r²SCAN predicts that orthorhombic AlCuLa₂S₅ in Cmc2₁, #36 (remark: signs depend on the cell's orientation) has a bare electronic contribution to r33 of -0.10 pm/V, a bare electronic contribution to r23 of -0.39 pm/V, a bare electronic contribution to r13 of -0.53 pm/V, a bare electronic contribution to r42 of -0.39 pm/V and a bare electronic contribution to r51 of -0.54 pm/V. r2SCAN+U gives orthorhombic V₂Mn₃O₈ in Cmce, #64 a mean linear expansion coefficient α at 100 K of 3.8 ppm/°C, a mean linear expansion coefficient α at 200 K of 6.9 ppm/°C, a mean linear expansion coefficient α at 300 K of 8.2 ppm/°C, a mean linear expansion coefficient α at 400 K of 8.8 ppm/°C, a mean linear expansion coefficient α at 500 K of 9.2 ppm/°C and a mean linear expansion coefficient α at 700 K of 9.5 ppm/°C. HSE06+SOC predicts that electron carriers in rhombohedral In₂C₃N₆ in R3̄c, #167 has a Seebeck coefficient S at T = 900 K and doping concentration 1e+18 cm⁻³ of -623 μV K⁻¹, a Seebeck coefficient S at T = 900 K and doping concentration 1e+19 cm⁻³ of -425 μV K⁻¹, a Seebeck coefficient S at T = 900 K and doping concentration 1e+20 cm⁻³ of -233 μV K⁻¹ and a Seebeck coefficient S at T = 900 K and doping concentration 1e+21 cm⁻³ of -81 μV K⁻¹. HSE06+SOC predicts that holes in HfZrO4 in I41/a has a maximum S²σ/τ at 300 K of 53 ×10¹⁰ W/(m K² s), a maximum S²σ/τ at 600 K of 87 ×10¹⁰ W/(m K² s) and a maximum S²σ/τ at 900 K of 100 ×10¹⁰ W/(m K² s).